{"formula": "gaseous GaMe2(OtBu)", "xc": "PBE0-D3(BJ)", "d_min(Ga-C), central atom to ligand [Å]": 1.946, "max. Ga-C bond length (central atom to ligand) [Å]": 1.956, "Ga-O bond length (central atom to ligand) [Å]": 1.790, "IAO partial charge of the central Ga atom [e]": 1.01, "net atomic charge of the central gallium atom by Bader partitioning [e]": 1.47}